Calculated properties

* rhombohedral Cl1 Rb1 (R3m), substitutional sulfur impurity at the chlorine site (S_{Cl}) (site 2 of 2), dopant: S, 12.5%: r2SCAN meta-GGA unit-cell parameter a 4.623 Å, lattice constant c 23.73 Å, doped-site bond distance d_avg, averaged over the 6 nearest neighbours 3.362 Å, relative change in mean atomic volume 1.358 %
* trigonal Ga1 In5 Se6 (P3m1): r2SCAN+D3(BJ) unit-cell parameter a 3.976 Å, lattice constant c 25.13 Å